Within GGA-PBEsol, HfO2 (polar orthorhombic, No. 29) doped with Sr and Nb on 3.12% and 6.25% of the cation sites respectively (fully relaxed Hf29Nb2SrO64 supercell, one special quasi-random structure) (remark: not checked against measurements) is found to have a cell length a of 5.238 angstrom, a b of 5.026 angstrom and a cell parameter c of 5.053 angstrom.